{"compound": "amorphous HfO2 with 6.7 OH/nm²", "system": "trimethylgallium adsorbed on a full inhibitor layer of butanethiol (bound by BuSH + OH* → C4H9S* + H2O; 3.3 per nm²), less one molecule per cell,, 1.19 nm² periodic slab model", "method": "r²SCAN+rVV10", "remark": "one patch of a glass that a learned potential made", "closest Ga···O contact, Ga of the molecule to O of the surface [Å]": 2.12, "vertical position of the precursor's Ga atom relative to the topmost non-hydrogen atom of the unperturbed layer, positive above [Å]": 0.0, "net Bader charge of the adsorbed molecule [e]": -0.05}
{"compound": "clean (100)-oriented TiN surface", "system": "reaction C6H9* + H2 → BuCCH + H* at a full inhibitor layer of 1-hexyne (bound by BuCCH → C6H9* + ½ H2; 5.6 per nm²), 1.78 nm² periodic slab model", "method": "optB88-vdW//r²SCAN+rVV10", "remark": "r2SCAN+rVV10 missed its lab check on layers' densities and losses", "barrier height measured from the adsorbed state [eV]": 0.68, "energy of the transition state with respect to the separated reactants [eV]": 0.38, "E(adsorbed products) − E(separated reactants) [eV]": 0.20, "ΔE_rxn (separated reactants → separated products) [eV]": 1.79, "overall reaction energy, separated reactants to separated products (annealed surface) [eV]": 1.22, "energy of desorption of the volatile product [eV]": 1.59}
{"compound": "amorphous SiO2 with 4.1 OH/nm²", "system": "reaction O-H* + RuCpEt(CO)2 → O-RuEt(CO)2* + CpH (RuCpEt(CO)2 = dicarbonyl(cyclopentadienyl)(ethyl)ruthenium) at a full inhibitor layer of acetic acid (bound by AcOH + OH* → C2H3O2* + H2O; 3.4 per nm²), less one molecule per cell,, 1.45 nm² periodic slab model", "method": "optB88-vdW//r²SCAN+rVV10", "remark": "not checked against measurements; one patch of a glass that a learned potential made; the slab has a lower form", "energy of the transition state with respect to the separated reactants [eV]": 0.47, "barrier height measured from the adsorbed state [eV]": 1.38, "ΔE‡ shift of the TS level by the inhibitor (inhibited − uninhibited, best site on each) [eV]": 0.34, "E(adsorbed products) − E(separated reactants) [eV]": -0.20, "ΔE_rxn (separated reactants → separated products) [eV]": 0.72}
{"compound": "bare Cu(111)", "system": "reaction Ru(EtCp)2 → C14H17Ru* + H* (by C-H scission; Ru(EtCp)2 = bis(ethylcyclopentadienyl)ruthenium) at a full inhibitor layer of 1,3-diisopropylimidazol-2-ylidene (bound by IiPr → IiPr*; 1.3 per nm²), 1.48 nm² cell, gas at 10 Pa", "method": "transition-state theory on optB88-vdW//r²SCAN+rVV10", "remark": "not checked against measurements; with estimated vibrations", "activation energy of the reaction from the adsorbed state, from the local Arrhenius slope at 250 °C [eV]": 2.18, "log10[k(250 °C)/s⁻¹] for the adsorbed precursor state reacting": -7.2, "log10 of the rate constant of the reverse reaction in s⁻¹ at 250 °C": 7.2, "log10 of the reaction probability at 250 °C": -17.0}
{"compound": "bare Ru(0001)", "system": "reaction Ru(tmm)(CO)3 → C7H5O3Ru* + H* (by C-H scission; Ru(tmm)(CO)3 = tricarbonyl(trimethylenemethane)ruthenium) at a full inhibitor layer of pinacolborane (bound by HBpin → BC6H12O2* + ½ H2; 2.5 per nm²), 1.57 nm² cell, gas at 10 Pa", "method": "transition-state theory on rev-vdW-DF2//r²SCAN+rVV10", "remark": "not checked against measurements; from a constrained structure, not a true saddle; the inhibitors move aside, over an unknown barrier; the top may be a constrained point on the way into the layer; with estimated vibrations", "activation energy of the reaction from the adsorbed state, from the local Arrhenius slope at 250 °C [eV]": 1.98, "log10[k(250 °C)/s⁻¹] for the adsorbed precursor state reacting": -7.0, "log10 of the rate constant of the reverse reaction in s⁻¹ at 250 °C": 1.5, "log10 of the reaction probability at 250 °C": -22.2}
{"compound": "clean tungsten (110) surface", "system": "reaction MoCp2H2 → C10H11Mo* + H* (by C-H scission; MoCp2H2 = bis(cyclopentadienyl)dihydridomolybdenum) at a full inhibitor layer of butanethiol (bound by BuSH → C4H9S* + ½ H2; 6.1 per nm²), supercell area 1.48 nm², p_gas = 10 Pa", "method": "transition-state theory on rev-vdW-DF2//r²SCAN+rVV10", "remark": "not checked against measurements; from a constrained structure, not a true saddle; the final products' energy is unknown; with estimated vibrations", "lg(r_net / s⁻¹) per site, competing pathways excluded, T = 150 °C": -70.4, "lg(r_net / s⁻¹) per site, competing pathways excluded, T = 250 °C": -57.1, "lg(r_net / s⁻¹) per site, competing pathways excluded, T = 350 °C": -48.1}
{"compound": "bare Mo(110)", "system": "reaction MoCl5 → MoCl4* + Cl* at a full inhibitor layer of (dimethylamino)dimethyl(3,3,3-trifluoropropyl)silane (bound by SiMe2(C2H4CF3)(NMe2) → SiC7H15NF3* + ½ H2; 2.0 per nm²), less one molecule per cell,, 1.54 nm² cell, gas at 10 Pa", "method": "transition-state theory on r²SCAN+rVV10", "remark": "not checked against measurements; an upper limit; other bonds change too; with estimated vibrations", "lg(r_net / s⁻¹) per site, competing pathways excluded, T = 250 °C": 4.1, "lg(r_net / s⁻¹) per site, competing pathways excluded, T = 400 °C": 4.1, "lg(r_net / s⁻¹) per site, competing pathways excluded, T = 550 °C": 4.0}
{"compound": "amorphous Al2O3 with 7.2 OH/nm²", "system": "reaction O-H* + GaCl3 → O-GaCl2* + HCl, supercell area 1.11 nm², p_gas = 10 Pa", "method": "transition-state theory on optB88-vdW//r²SCAN+rVV10", "remark": "not checked against measurements; one patch of a glass that a learned potential made; other bonds change too; the slab has a lower form", "Arrhenius activation energy for product desorption into the gas phase at 250 °C [eV]": 0.32, "log10 k in s⁻¹ for the product desorption step at 250 °C": 11.8}